Calculated properties

| crystal | space group | case | method | result |
|---|---|---|---|---|
| HfNi3Au2 | #9 | non-spin-polarized | r2SCAN meta-GGA | volume per atom 14.2 Å^3/atom |
| K2ThCl6 | #87 | - | r2SCAN meta-GGA | ε∞ (r2SCAN) 2.67 |
| Ba5Mn2Te2F10 | #166 | - | r2SCAN+U | crystal density 4.75 g/cm³; signed distance to the hull of all other phases (positive above) 43 meV/atom |
| NaMo2O4 | #2 | - | r2SCAN meta-GGA | calculated lowest direct bandgap 0.70 eV |